B3LYP-D4/C-PCM with 12 explicit outer waters predicts that [SnCl₂(OH)₃(H₂O)]⁻ in aqueous solution (singlet state, octahedral geometry) has a Sn–Cl bond length (avg.) of 2.508 angstrom, an average Sn–OH bond length of 2.047 angstrom, a mean bond length ⟨Sn–Ow⟩ of 2.224 angstrom, a number of hydrogen bonds donated to outer-sphere water molecules of 5 and a nHB accepted from outer-shell waters of 7.
r2SCAN + T-matrix and Boltzmann transport predicts that a P-for-O substitution (P_O) in magnesia (neutral charge state, 1 unpaired electron, defect concentration 1 × 10²⁰ cm⁻³) (remark: this method missed its lab check; leaves out scattering by the defect's spin or reorientation; the change in the bonds probably reaches beyond the atoms calculated) has a phonon heat conductivity at a temperature of 200 K of 45.8 W m⁻¹ K⁻¹, a phonon heat conductivity at a temperature of 400 K of 26.7 W m⁻¹ K⁻¹ and a phonon heat conductivity at a temperature of 600 K of 18.6 W m⁻¹ K⁻¹.
r²SCAN gives a Ga atom (bonded to 6 O; 3.72 Å from the defect) at an O vacancy (charge +2; the missing O was bonded to 2 In, 1 Ga and 1 Zn; nearest metals Ga at 2.2 Å, Zn at 2.4 Å, In at 2.4 Å, In at 3.0 Å and Zn at 3.4 Å) in amorphous InGaZnO4 (remark: such values missed their lab check; a learned potential made the glass) a C_Q(⁷¹Ga) of 14.9 MHz and an electric field gradient asymmetry parameter of 0.41.
RPBE predicts that tungsten (Im3̄m) (tensile axis [100], superimposed isotropic tension held at 2 GPa, remaining stresses relaxed, with the hydrostatically expanded crystal as the stress and strain reference) has a true stress at 15% tensile strain of 27.1 GPa and a true stress at 17.5% tensile strain of 26.1 GPa.